DFT results

Crystal  System  Method  Remark  Energy of the initial state relative to the neutral dangling bond alone and H2 in the gas [eV]  Energy of the transition state relative to the neutral dangling bond alone and H2 in the gas [eV]  Energy of the final state relative to the neutral dangling bond alone and H2 in the gas [eV]  Reaction energy from separated reactants to separated products [eV]
•Si≡C3 defect near the SiO2/4H-SiC(11-20) interface  0.8 Å into the 4H-SiC from interface 2, total charge 0, reaction: Si• + H2 → Si-H + H  HISS  one path at one site in one model; the H2 is bound to the site; the same calculation in HSE06 missed its lab check  1.19  1.30  1.20  0.77
SiO2/Si(001) (model 4)  Si dangling bond (backed by three Si, a centre of the Pb family) near the interface, 1.3 Å into the Si from interface 1, total charge 0, reaction: Si• + H2 → Si-H + H  r²SCAN  one path at one site in one model; the released atom ends up bonded, not free; the same calculation in HSE06 missed its lab check  0.40  0.93  0.53  1.23